{"compound": "a-In-Ga-O (cation ratio In:Ga = 1:5)", "system": "In atom (bonded to 6 O; 3.77 Å from the defect) at an O vacancy holding one H (charge +1; as H on metal; the missing O was bonded to 1 In and 2 Ga; nearest metals Ga at 1.9 Å, Ga at 2.1 Å, In at 2.2 Å, Ga at 3.6 Å and Ga at 3.6 Å)", "method": "r2SCAN meta-GGA", "remark": "not checked against measurements; a learned potential made the glass; without the cell's charged background, about 0.2 eV higher per unit of positive charge; with the core hole its sign may differ", "initial-state contribution to the In 1s binding energy shift from the average over In atoms in the defect-free film [eV]": 0.66, "initial-state In 1s core-level binding energy shift relative to the same atom in the defect-free structure [eV]": 0.49}
{"compound": "InAs", "space_group": "F-43m", "system": "in compression along [111], other stresses relaxed", "method": "r2SCAN meta-GGA", "remark": "past the first instability in r2SCAN", "ε_trans along [1-10] at ε_axial = −20% [%]": 6.1, "ε_trans along [1-10] at ε_axial = −22% [%]": 6.9, "ε_trans along [1-10] at ε_axial = −24% [%]": 7.6, "ε_trans along [1-10] at ε_axial = −26% [%]": 8.6}
{"compound": "the aqueous cleavage of the Si-Ge bond of Si(OH)F2-GeH3 (a cluster model of SiGe) by HF2⁻", "system": "3 further explicit waters, etchant at 1 mol/L, associative path", "method": "r²SCAN-D4/SMD//B3LYP-D4", "remark": "this method missed its lab check; in ωB97M-V/SMD it lies below a neighboring minimum, so is no barrier from that side", "Gibbs free energy of the fourth transition state (H transfer) relative to the separated reactants at 25 °C [kJ mol⁻¹]": -10.0, "Gibbs free energy of TS5 (H transfer) relative to the separated reactants at 25 °C [kJ mol⁻¹]": -16.3}
{"compound": "near-interfacial oxygen vacancy in the HfO2/GaN(0001) system", "system": "1.5 Å into the amorphous HfO2 from interface 2, the N face, (000-1), of GaN against HfO2, at a site bonded to 3 Hf, Fermi level at the VBM of GaN, against O2 molecules", "method": "HISS", "remark": "one site in one model; the defect moves or rebonds away from this site; not checked against measurements", "defect formation energy E_f for q = 0 [eV]": 6.45}
{"compound": "InGaZnO4 (amorphous, surface OH: 6.9 nm⁻²)", "system": "band of the bend of OH bonded to Ga (mixed with the bend of OH bonded to Ga and In; bend of OH bonded to two Zn; one mode per cell) at the reacting site after the step O-AlCl2* + H2O → O-AlCl(OH)* + HCl (earlier: AlCl3 monomer binds at O-H and loses Cl as HCl), 1.2 nm² cell", "method": "DFT (PBEsol)", "remark": "not checked against measurements; one small patch, and a learned potential made the glass; the product may have lower forms", "infrared intensity per cell for polarization perpendicular to the surface [km/mol]": 12}
{"compound": "free-standing (100) ZnO slab (bct, P42/mnm) comprising 6 cation layers", "system": "indexed on a 5.5 × 5.5 × 3.3 Å cell, 2×1 cell, with 4 H2O taken up on each face per 36 Å² cell", "method": "r²SCAN+rVV10", "remark": "this method missed its lab check", "surface formation energy (mean of both faces, relative to the crystal and free H2O at 0 K) [J/m²]": -0.9, "[E(slab + n H2O) − E(bare slab) − n E(H2O)]/n [eV]": -1.033}
{"compound": "amorphous indium gallium zinc oxide with an atomic ratio of In:Ga:Zn = 2:1:3", "system": "Zn atom (bonded to 5 O at 1.93 to 2.23 Å), defect-free, quenched sample 5", "method": "LAK on r²SCAN geometries", "remark": "such values missed their lab check; a learned potential made the glass", "zinc-67 quadrupolar coupling C_Q [MHz]": -25.9}
{"compound": "clean β-Si3N4(0001) slab", "system": "surface N atom (bonded to 2 Si, and to Ti of the adsorbate; 0.2 Å below the adsorbate-free surface's top heavy atom) beside intact adsorbed Ti(OiPr)4, coverage 0.67 per nm²", "method": "r²SCAN ΔSCF on r²SCAN+rVV10 geometries", "remark": "its lab check passed, but had no case like this; the surface is metastable, as it has a lower form", "N 1s binding energy (referenced to the vacuum level of the adsorbate-free surface, calibrated to one measured line) [eV]": 402.47, "N 1s CLS relative to the substrate component [eV]": -0.17, "ΔBE_initial(N 1s) vs. substrate peak [eV]": 0.17, "N 1s XPS shift due to final-state effects, measured from the substrate's own peak [eV]": -0.34}
{"compound": "hydroxylated (-111) surface of monoclinic HfO2, bearing 2.3 terminal and 2.3 bridging OH groups per square nanometre", "system": "reaction O-H* + V(NMe2)4 → O-V(NMe2)3* + HNMe2 (first ligand exchange), 1.31 nm² cell", "method": "r²SCAN+rVV10", "remark": "not checked against measurements", "ΔE_ads before reaction (negative if bound) [eV]": -1.48, "energy of reaction between isolated reactants and isolated products [eV]": -1.49, "reaction energy from separated reactants to separated products, best site found [eV]": -2.66, "E(adsorbed products) − E(separated reactants), before desorption [eV]": -2.14, "energy needed to release the adsorbed product into the gas phase [eV]": 0.65}
{"compound": "zirconium substituting for a single nickel atom 3.8 Å beneath the nickel-terminated (100) surface of delta-Ni2Si", "system": "axes b < a < c", "method": "RPBE on rescaled rev-vdW-DF2 geometries", "remark": "the same calculation in rev-vdW-DF2 missed its lab check on pure metals; the clean slab may be magnetic; a whole plane shifted sideways, so it may depend on the slab's size", "energy to replace one nickel atom with zirconium, using solid zirconium and ferromagnetic solid nickel as reservoirs [eV]": 1.01}
{"compound": "nitrogen vacancy with an added fluorine atom near the interface of Al2O3 deposited on Al0.25Ga0.75N(0001)", "system": "1.5 Å into the Al0.25Ga0.75N from interface 1, the Ga face, (0001), of Al0.25Ga0.75N against Al2O3", "method": "HSE06 hybrid DFT", "remark": "one site in one model", "net magnetic moment (spin only) in charge state +1 [μB]": 1, "nearest-neighbour distance of the F atom (F–Al), q = +1 [Å]": 1.858, "intrinsic atomic orbital (IAO) partial charge of F in charge state +1 [e]": -0.45, "peak single-atom spin from Hirshfeld population analysis, on Ga, in the +1 charge state [μB]": 0.40}
{"compound": "[Mo(OH)4(H2O)2](aq) + C2H4O2(aq) = [Mo(C2H3O2)(OH)3(H2O)2](aq) + H2O", "system": "ligand, in any protonation state: acetate", "method": "ωB97M-V/SMD//B3LYP-D4 with 12 explicit outer waters", "remark": "not checked against measurements, and ωB97M-V/SMD's mean absolute error on binding constants is 2.5 log units", "log10 equilibrium constant (25 °C)": 2.5, "ΔrG° at 25 °C [kJ mol⁻¹]": -14.0}
{"compound": "cubic In2O3", "system": "molybdenum substituting for indium, C2-symmetric In site, charge +2, 1 unpaired electron, no free-carrier scattering", "method": "HSE06 (partly with r²SCAN force constants) + T-matrix and Boltzmann transport", "remark": "the same calculation in r2SCAN missed its lab check on dopants that give free carriers; the defect's scattering is probably a little low; leaves out scattering by the defect's spin or reorientation", "lattice thermal conductivity at room temperature for a defect concentration of 1 × 10¹⁷ cm⁻³ [W/(m K)]": 12.8, "lattice thermal conductivity (LTC) with 1 × 10^18 defects/cm^3 at room temperature [W/(m K)]": 12.7, "κph (T = 300 K, n_def = 1 × 10¹⁹ cm⁻³) [W/(m K)]": 12.6, "kph (300 K, defect conc. 1e20 cm⁻³) [W/(m K)]": 11.4, "lattice thermal conductivity at room temperature for a defect concentration of 1 × 10²¹ cm⁻³ [W/(m K)]": 7.72}
{"compound": "a-In-Zn-O (cation ratio In:Zn = 5:1)", "system": "O atom (bonded to 3 In and 1 Zn at 2.06 to 2.27 Å), defect-free, quenched sample 6", "method": "LAK on r²SCAN geometries", "remark": "such values missed their lab check; a learned potential made the glass", "¹⁷O quadrupole coupling constant (C_Q) [MHz]": -0.83}
{"compound": "a-SiC:H (42 at.% H, Si40C44H60)", "system": "reaction Si-Si + H2S → Si-SH + H-Si of one molecule with one Si-Si bond, at one 2.47 Å bond picked as typical, with the attacked Si bonded to 3 C and 1 Si, and the leaving Si to 3 C and 1 Si at angles of 101°, 110° and 119° to the bond", "method": "PBE0-D3(BJ) on r²SCAN+rVV10 geometries", "remark": "the same calculation in r2SCAN+rVV10 missed its lab check on reaction energies; the glass is a bond-switching model", "net reaction energy E_rxn (reference: molecule in vacuum and empty glass matrix, negative values favorable) [eV]": 0.17}
{"compound": "Langmuir–Hinshelwood step TiCl4* + H* → TiCl3* + HCl* on H-precovered (17.1 H per nm²), Al-terminated Al3Ti(110)", "system": "1.4 nm² cell", "method": "optB88-vdW//rev-vdW-DF2", "remark": "the same calculation in rev-vdW-DF2 missed its lab check on clean surfaces' barriers; the barrier may be far too high, as the path may not begin at the reactant's lowest pose; the surface itself rearranges; the layer rearranges into a higher form than its reference, and a lower one may exist; the search may have missed a lower arrangement of the layer; it binds differently on the clean surface", "change in apparent activation energy relative to the clean surface, both measured from the gas phase [eV]": 1.55}
{"compound": "bare Rh(111) surface", "system": "band of the antisymmetric C-H stretch of CH3 bonded to Al (2 modes per cell) at the reacting site before the step Cl* + AlMe2* → AlMe2Cl (earlier: AlMe2Cl monomer dissociates at its bond to Cl), 1.0 nm² cell", "method": "r²SCAN+rVV10", "remark": "such values missed their lab check in r2SCAN+rVV10", "intensity-weighted centroid of the harmonic frequencies [1/cm]": 3099, "anharmonic wavenumber ν̃_anh (Morse approximation) [1/cm]": 2970, "harmonic frequency with H replaced by D [1/cm]": 2291}
{"compound": "α-cristobalite SiO2(101) with 4.9 single silanols per nm²", "system": "reaction O-Si(OEt)3* + H2O2 → O-Si(OEt)2(OOH)* + EtOH (co-reactant's ligand exchange; following O-H* + Si(OEt)4 → O-Si(OEt)3* + EtOH; the grafted Si is bonded to one O of the surface), 1.63 nm² cell", "method": "r²SCAN+rVV10", "E_HOMO − E_vac of the slab before the reaction step [eV]": -7.14, "lowest unoccupied energy level of the starting slab with respect to vacuum [eV]": -1.09, "top of the slab's occupied states referenced to vacuum after the step once any gaseous product has left [eV]": -7.44, "vacuum-aligned lowest empty level of the slab after reaction and purge of any gaseous product [eV]": -1.98}
{"compound": "a-In-Ga-O (cation ratio In:Ga = 1:2)", "system": "O atom (bonded to 3 Ga; 3.70 Å from the defect) at interstitial H (charge -1; as a hydroxyl; nearest metals Ga at 2.4 Å, Ga at 2.6 Å, In at 2.6 Å, Ga at 2.7 Å and In at 3.0 Å)", "method": "r2SCAN meta-GGA", "remark": "not checked against measurements; a learned potential made the glass; metals trap two of the electrons, and in HSE06 such forms are almost never as stable as charge +1; without the cell's charged background, about 0.2 eV higher per unit of positive charge; with the core hole its sign may differ", "initial-state contribution to the O 1s binding energy shift from the average over O atoms in the defect-free film [eV]": 0.32, "initial-state O 1s core-level binding energy shift relative to the same atom in the defect-free structure [eV]": 0.04}
{"compound": "gaseous MnCp(CO)(NCMe)", "system": "name: (acetonitrile)(carbonyl)(cyclopentadienyl)manganese", "method": "B2GP-PLYP-D3(BJ)//ωB97X-D3(BJ)", "remark": "not checked against measurements; a ground state's spin is unsure; spin-contaminated; the ion may have a lower form", "adiabatic electron affinity (anion optimises to a rearranged structure) [eV]": 0.73}
{"compound": "bare Ru(0001) surface", "system": "band of the C-O stretch of O bonded to C and Ru (the lower in wavenumber of 2 such; one mode per cell) at the reacting site before the step W(CO)5* → W(CO)4* + CO* (earlier: W(CO)6 dissociates at its bond to CO), 1.0 nm² cell", "method": "rev-vdW-DF2", "remark": "not checked against measurements", "infrared intensity per cell for polarization perpendicular to the surface [km/mol]": 2.4}
{"compound": "a single Mn adatom on Cu(110) under 3% of biaxial tension", "method": "DFT (PBEsol)", "remark": "the same calculation in r2SCAN+rVV10 missed its lab check on metal adatoms; the adatom is metastable, as it's lower once it enters or rearranges the surface", "E_ads (vs. isolated atom, negative = bound) [eV]": -3.471}
{"compound": "cleavage of Si3H8* into SiH3SiH2SiH2* + H* on a tetragonal MoSi2(112) slab terminated by Si and pre-covered by 9.7 CO per nm²", "system": "1.24 nm² cell", "method": "RPBE//rev-vdW-DF2", "remark": "the layer has a lower arrangement that the search missed; the surface itself rearranges; counts from the reactant's rearranged layer; the top may be too high, as its layer is in a higher form than the reactant's; may include a further rebuilding of the surface; it binds differently on the clean surface; the top lies below the separated reactants or products", "change in apparent activation energy relative to the clean surface, both measured from the gas phase [eV]": 1.32}
{"compound": "Pca2₁ ZrO2 with Mg on 6.25% and W on 6.25% of the cation sites", "system": "stress-free, one quasi-random Zr28Mg2W2O64 cell, lowest unconstrained path found for polarization reversal in 32 formula units", "method": "HSE06 on r²SCAN+rVV10 geometries", "remark": "not checked against measurements", "polarization switching barrier [meV per formula unit]": 8.5}
{"compound": "polar Pca2_1 Hf0.5Zr0.5O2(001) slab between two RuAl(110) electrodes held at the same potential", "system": "8 cation planes thick, ordered alloy, CsCl-type RuAl strained to fit the film, abrupt single-domain model, polarization counted from cubic fluorite, with 1/2 O removed and 1/2 N added for each outermost cation at its top interface, polarized away from the top interface", "method": "TASK on r²SCAN+rVV10 geometries", "remark": "not checked against measurements", "top-contact Schottky barrier for electrons minus that of the stoichiometric contact [eV]": -0.01}
{"compound": "MoP", "space_group": "#187", "system": "interstitial carbon, another low site, C next to 1 P and 3 Mo, host P displaced off the lattice sites, 0.95 Å from the nearest ideal P site", "method": "PBEsol on rescaled r²SCAN geometries", "remark": "not checked against measurements", "ZPE-uncorrected site energy measured from the r2SCAN-preferred carbon site (coordination of 3 Mo and 6 P) [eV]": 0.33}
{"compound": "BAs", "space_group": "#216", "system": "Ge_As at the B core of the 30° Shockley partial dislocation, Burgers vector 1/6⟨112⟩, line along ⟨110⟩, glide plane (111), core structure: glide set, with its core atoms paired along the line, one defect per 13.5 Å of line", "method": "HSE06 on r²SCAN geometries", "remark": "not checked against measurements", "stable q (core site, EF − EV = Eg/2) [e]": -1, "lowest-formation-energy charge state in the bulk crystal, EF at midgap [e]": -1}
{"compound": "SiO2 on 4H-SiC(1-100)", "system": "O atom (bonded to 2 Si at 1.61 to 1.62 Å with an angle of 146°; 5.2 Å from the defect's centre; 6.0 Å into the amorphous SiO2 from the other interface) at an O vacancy (charge 0; 4.6 Å into the amorphous SiO2 from the interface) in a stack", "method": "HSE06 ΔSCF", "remark": "atoms' shifts narrowly missed their lab check; one small model of the interface", "O 1s CLS vs. mean BE inside defect-free a-SiO2 [eV]": 0.01}
{"compound": "TiC", "space_group": "#225", "system": "one F atom captured by the Ti monovacancy, F next to 5 Ti and 2 C, host C displaced off the lattice sites, including the vacancy's formation, F taken from F2 gas, removed Ti referred to the pure element", "method": "r²SCAN+rVV10 on rescaled r²SCAN geometries", "remark": "not checked against measurements", "dissolution energy neglecting zero-point vibrations [eV]": 1.76, "solution energy including r2SCAN zero-point energy [eV]": 1.79}
{"compound": "pristine Ir(111)", "system": "Cl atom (in Cl4W; bonded to W, and to Ir of the surface; one of 3 alike) of the adsorbed product of the step WCl5 → WCl4* + Cl*, coverage 0.98 per nm²", "method": "RPBE ΔSCF on r²SCAN+rVV10 geometries", "remark": "not checked against measurements; the product may have lower forms", "BE(Cl 2p3/2) + Φ(adsorbate-free surface) − BE(Cl 2p3/2, Cl bonded to H in HCl gas) [eV]": -3.36}
{"compound": "the gas-phase abstraction Al(CH3CH(CH3)O)(CH3)2 + H → Al(CH3CH(CH2)O)(CH3)2 + H2", "method": "transition-state theory with Eckart tunneling on PW6B95-D3(BJ)//ωB97X-D3(BJ)", "log10 k at 100 °C (high-pressure limit, k in cm³ molecule⁻¹ s⁻¹)": -15.4, "log10 k at 200 °C (high-pressure limit, k in cm³ molecule⁻¹ s⁻¹)": -14.6, "log10 k at 300 °C (high-pressure limit, k in cm³ molecule⁻¹ s⁻¹)": -14.1, "log10 k at 400 °C (high-pressure limit, k in cm³ molecule⁻¹ s⁻¹)": -13.6}
{"compound": "amorphous In-Ga-Zn oxide (In:Ga:Zn = 5:1:6)", "system": "O atom (bonded to 4 In; 3.09 Å from the defect) at an O vacancy holding one H (charge +1; as H on metal; the missing O was bonded to 3 In; nearest metals In at 2.1 Å, In at 2.3 Å, In at 2.5 Å, Zn at 3.4 Å and In at 3.5 Å)", "method": "r2SCAN meta-GGA", "remark": "such values missed their lab check; a learned potential made the glass", "¹⁷O quadrupole coupling constant (C_Q) [MHz]": 3.04, "asymmetry parameter η of the electric field gradient tensor": 0.71}